formula; space group; system; theory; remark; result
reaction [Ba(OH)(H2O)7]⁺(aq) ⇌ [Ba(OH)2(H2O)6](aq) + H⁺(aq); -; -; LC-ωPBE-D3(BJ)/SMD//B3LYP-D4 with no outer waters and a literature proton hydration energy; "the same calculation in ωB97M-V/SMD missed its lab check; the method's mean absolute error on like measurements is 4.1 log units"; negative base-10 logarithm of the acid dissociation constant at 25 °C 18.6
monoclinic gallium sesquioxide; -; complex of calcium incorporated on the gallium sublattice and germanium incorporated on the gallium sublattice (Ca_Ga–Ge_Ga), charge 0, on the Ga site with 6 O at 1.94 to 2.07 Å and the Ga site with 4 O at 1.84 to 1.87 Å, atom: O with 1 Ge at 1.73 Å, 1 Ga at 1.84 Å and 1 Ca at 2.21 Å, 1.7 Å from the defect; HSE06 ΔSCF on r²SCAN geometries; such values missed their lab check; "O 1s BE shift referenced to the same crystallographic site in the pristine host 0.31 eV; O 1s XPS chemical shift vs. the mean of all oxygen sites in the defect-free crystal 0.44 eV"
GaN(10-10) fully covered with Ga-NH2 and N-H groups (one NH2 per top Ga, one H per top N); -; "N atom (in C6H18HfN3; bonded to 2 C and Hf; one of 3 alike) of the adsorbed product of the step N-H* + Hf(NMe2)4 → N-Hf(NMe2)3* + HNMe2, at a coverage of 1.01/nm²"; r²SCAN ΔSCF on r²SCAN+rVV10 geometries; "its lab check passed, but had no case like this; the product may have lower forms"; "N 1s binding energy (referenced to the vacuum level of the adsorbate-free surface, calibrated to one measured line) 401.42 eV; E_B(N 1s) − E_B(substrate N 1s) 0.35 eV; N 1s initial-state shift vs. the substrate line -0.79 eV; final-state relaxation term in BE(N 1s) − BE(substrate N 1s) 1.14 eV"
amorphous ternary oxide containing indium and zinc in a mole ratio of 2 to 1; -; "In atom (bonded to 5 O; 2.73 Å from the defect) at an O vacancy holding one H (charge +1; as H on metal; the missing O was bonded to 3 In and 1 Zn; nearest metals In at 2.1 Å, Zn at 2.4 Å, In at 2.6 Å, In at 2.7 Å and In at 3.0 Å)"; HSE06 on r²SCAN geometries; "such values missed their lab check, which had only other elements; a learned potential made the glass; includes a lasting rearrangement of the glass"; ¹¹⁵In quadrupolar coupling constant C_Q -372 MHz
adsorbate-free α-Al2O3(1-102); -; ordered monolayer of the thiol C8H18S (R-SH → RS* + H*, R = octyl, H* on a surface anion); r²SCAN+rVV10 on rev-vdW-DF2 geometries; this kind of calculation missed its lab check; coverage Γ with the lowest energy per adsorbed molecule (2.74 or 4.11) 4.11 molecules/nm²
C_2O≡Si• near the interface of SiO2 on 3C-SiC(001); -; 0.7 Å into the 3C-SiC from interface 1; hybrid DFT (HSE06); one site in one model; "net spin polarization N↑ − N↓ in charge state +1 0.00 μ_B; minimum bond length at the Si atom (Si–O bond), charge state +1 1.602 Å; q_IAO(Si), charge state +1 1.41 e"
product adduct in the gas-phase ligand-exchange reaction of AlF3 with In(CH3)3 to give Al(CH3)F2 and In(CH3)2F; -; multiplicity = 1; ωB97X-D3(BJ); -; "d(Al–F) for the bond broken by the reaction 1.77 Å; Al-F Mayer bond order (bond broken by the reaction) 0.71; d(In–C) for the bond broken by the reaction 4.63 Å; In-C Mayer bond order (bond broken by the reaction) 0.00; Al–C separation for the bond created by the reaction 1.93 Å; Mayer bond order of the Al–C bond formed in the reaction 1.11"
interstitial hydrogen near the interface between amorphous Al2O3 and the underlying amorphous Si3N4; -; 2.3 Å from interface 2 in a-Si3N4, bonded to 1 N for q = +1 and to 1 Al + 1 Si for q = -1, E_F at the VBM of a-Si3N4, relative to H2 molecules; HISS; "one site in one model; the H stays a proton, with its electrons on the stack's own atoms; not checked against measurements"; E^f (q = 0) 1.90 eV
clean Ge(001)-2×1; -; "reaction SiHCl3(g) → SiCl3* + H* (dissociative adsorption; SiCl3 goes to the Sn atom and H to the Ge atom) at the two atoms of one dimer (bare Ge and bare Sn), 2.56 nm² cell"; transition-state theory on rev-vdW-DF2//r²SCAN+rVV10; r2SCAN+rVV10 missed its lab check on barriers; "log10 of the gas-surface reaction rate in s⁻¹ per free site at a reactant gas pressure of 1 Torr and 300 °C -3.2; log10 of the gas-surface reaction rate in s⁻¹ per free site at a reactant gas pressure of 1 Torr and 400 °C -2.5; log10 of the gas-surface reaction rate in s⁻¹ per free site at a reactant gas pressure of 1 Torr and 500 °C -2.0; base-10 logarithm of the rate constant (s⁻¹) at 300 °C, with the adsorbed state as the initial state 4.9; base-10 logarithm of the rate constant (s⁻¹) at 400 °C, with the adsorbed state as the initial state 5.9; base-10 logarithm of the rate constant (s⁻¹) at 500 °C, with the adsorbed state as the initial state 6.7"
wurtzite AlN; P63mc; Y on Al's site next to Zn on Al's site, charge 0, spin 1/2, about Cs symmetry, nucleus: Zn with 4 N at 1.97 to 2.07 Å, part of the defect, 2.07 Å from the atom with the most spin; hybrid DFT (HSE06); the isotropic part lacks core polarization; "isotropic part of the zinc-67 hyperfine coupling -35.2 MHz; ⁶⁷Zn anisotropic hyperfine constant b (A∥ = a + 2b) 4.94 MHz"
metathesis reaction Sn(C2H5)(CH3)3 + Zn(C2H5)2 → Sn(C2H5)2(CH3)2 + Zn(C2H5)(CH3) in the gas phase; -; -; ωB97X-D3(BJ); -; "S(TS) − S(separated reactants) at 298 K and 1 bar on the singlet spin surface -212.0 J/(mol K); vibrational zero-point component of Δ‡H on the singlet PES referenced to the separated reactants 3.3 kJ/mol"
wurtzite indium mononitride; -; zirconium incorporated on the indium sublattice (Zr_In), q = +1; DFT (r2SCAN); -; Zr off-site displacement Δr 0.02 Å
Ge(110), with one H on each top Ge atom; -; "etch step (*Ge)Ge(OH)3 + H2O(g) + NH3(g) → *GeH + Ge(OH)4(g) + NH3(g) (H2O breaking the last Ge-Ge back bond, with NH3 as the proton's relay; once the site has reacted with 2 H2O), 1.36 nm² cell"; RPBE//r²SCAN+rVV10; "r2SCAN+rVV10 missed its lab check on barriers; may include the relief of strain in an etched pit"; reverse barrier from an intermediate 2.23 eV
β-Si3N4(0001) surface with 6.0 NH2 and 6.0 NH groups per nm²; -; "W atom (in C8H20N3W; bonded to 3 N, and to N of the surface) of the adsorbed product of the step N-W(NtBu)2(NMe2)* + NH3 → N-W(NtBu)2(NH2)* + HNMe2 (earlier: W(NtBu)2(NMe2)2 binds at N-H and loses NMe2 as HNMe2), at a coverage of 0.67/nm²"; r²SCAN ΔSCF on r²SCAN+rVV10 geometries; "its lab check passed, but had no case like this; its calibration, in a metal, may not carry over; the product may have lower forms; less sure for a transition metal in a compound"; W 4f7/2 binding energy (referenced to the vacuum level of the adsorbate-free surface, calibrated to one measured line) 37.47 eV
amorphous ternary oxide containing indium and gallium in a mole ratio of 1 to 1; -; "O atom (bonded to 2 In and 1 Ga; 3.28 Å from the defect) at an O vacancy (charge +2; the missing O was bonded to 3 In and 1 Ga; nearest metals In at 2.0 Å, In at 2.1 Å, Ga at 2.3 Å, In at 2.5 Å and Ga at 3.3 Å)"; DFT (r2SCAN); "not checked against measurements; a learned potential made the glass; without the cell's charged background, about 0.2 eV higher per unit of positive charge; with the core hole its sign may differ"; "initial-state O 1s core-level binding energy shift relative to the O average in the defect-free film -0.64 eV; change in the atom's initial-state O 1s binding energy on introducing the defect 0.10 eV"
the reaction CH3OH* → CH3O* + H* on Ru(10-15) precovered with 0.6 cymene per nm²; -; 1.69 nm² cell, cymene: p-cymene; harmonic transition-state theory on optB88-vdW//rev-vdW-DF2; "the same calculation in rev-vdW-DF2 missed its lab check on clean surfaces' barriers; the search may have missed a lower arrangement of the layer; any barrier to entering the layer is left out"; log10 γ (reaction probability per gas-phase collision with the surface, no blocking by the layer, 300 °C) 0.0
Rh(CH2CHCH2)(CO)2 + HF → RhH(CH2CHCH2)F(CO)2 (gas phase, oxidative addition); -; -; transition-state theory with Eckart tunneling on r²SCAN-D4//ωB97X-D3(BJ); "the same calculation in ωB97M-V missed its lab check on rates; may be far slower at low pressure"; "log10 rate constant (cm3 molecule-1 s-1, 100 °C, high-P limit) -30.0; log10 rate constant (cm3 molecule-1 s-1, 200 °C, high-P limit) -26.4; log10 rate constant (cm3 molecule-1 s-1, 300 °C, high-P limit) -24.0; log10 rate constant (cm3 molecule-1 s-1, 400 °C, high-P limit) -22.3"
InGaZnO4 in non-crystalline form; -; reaction Ga-O + H2O → Ga-OH + H-O of one molecule with one Ga-O bond, one representative site: d(Ga–O) = 1.84 Å, attacked Ga neighbors 4 O, leaving O neighbors 2 Ga + 1 Zn, ∠Ga–O–X = 115°, 122° from this bond; PBE0-D3(BJ) on r²SCAN+rVV10 geometries; "a learned potential made the glass; the attacked bond doesn't fully break; a higher saddle may lie on the way"; calculated E_LUMO − E_HOMO at Γ for the TS cell 3.36 eV
amorphous multicomponent oxide with In, Ga and Zn cations in a mole ratio of 3:2:1; -; "O atom (bonded to 4 In; to 3 In without the defect; 2.92 Å from the defect) at an O vacancy (charge +2; the missing O was bonded to 2 In, 1 Ga and 1 Zn; nearest metals Ga at 2.0 Å, In at 2.1 Å, Zn at 2.2 Å, In at 2.2 Å and In at 3.4 Å)"; DFT (r2SCAN); "such values missed their lab check; a learned potential made the glass"; "¹⁷O NMR quadrupolar coupling parameter C_Q -3.55 MHz; η_Q 0.87"
amorphous ternary oxide containing gallium and zinc in a mole ratio of 5 to 1; -; O atom (bonded to 3 Ga at 1.85 to 1.98 Å), sample 4, generated by quenching, no defect introduced; LAK on r²SCAN geometries; "such values missed their lab check; a learned potential made the glass"; ¹⁷O NMR quadrupolar coupling parameter C_Q 5.75 MHz
the reaction CHC(C)NCCHN* → CHC(C)N* + CCHN* on Co/Si-terminated CoSi2(110); -; -; rev-vdW-DF2; this method missed its lab check; reaction barrier measured from the adsorbed reactant 0.82 eV
short-circuited IrAl(001)/wz-Zn0.67Mg0.33O(0001)/IrAl(001) heterostructure with each electrode terminated by its Ir plane; -; 8 cation planes thick, ordered alloy with zigzag chains of the rarer cation, CsCl-type IrAl strained to fit the film, abrupt single-domain model, at the interface that the polarization points away from; r²SCAN+rVV10; "not checked against measurements; the electrode is strained by up to 6.2%"; "out-of-plane separation Δz between the film's outermost cations and the electrode's terminating plane 2.60 Å; Δz_buckling (first electrode layer) 0.12 Å; net charge of the nearer electrode half by Bader partitioning, normalised to interface area 2.64 e/nm²; mean QTAIM charge of the outermost O atoms in the film -1.27 e; maximum protrusion of film oxygen beyond the film's outermost cations 0.75 Å"
(0001)-oriented wurtzite-type Zn0.67Mg0.33O between Mo-terminated MoN(0001) electrodes at zero bias; -; film of 8 cation planes, ordered alloy, rarer cation arranged in zigzag chains, MoN in the NiAs structure strained in-plane to the film, one polarization domain; PBEsol on r²SCAN+rVV10 geometries; "not checked against measurements; an interface reacted; carriers spilled into the film in r2SCAN+rVV10, so barriers and fields reflect a pinned band edge, not the interface"; out-of-plane E-field in the film (negative if depolarizing) -2.0 MV/cm
oxygen-vacancy–fluorine complex near the interface of m-HfO2(001) grown on a-SiO2; -; m-HfO2 side of interface 2, defect-interface separation 0.8 Å; DFT (r2SCAN); "one site in one model; a lower state of another sort isn't counted; not checked against measurements"; "passivation reaction energy (negative if exothermic) exchanging atoms with F2 molecules (Fermi level at mid-gap of monoclinic HfO2) -5.98 eV; passivation reaction energy (negative if exothermic) from HF, releasing 1/2 H2 (Fermi level at mid-gap of monoclinic HfO2) -3.16 eV"